First-principles data

- K2NaInSb2 (Cmce, orthorhombic): HSE06 hybrid DFT calculated smallest valence-to-conduction band separation at the same k-point 1.27 eV
- Ti3MoN4 (Pm-3m, cubic): HSE06 hybrid DFT calculated band gap 0.00 eV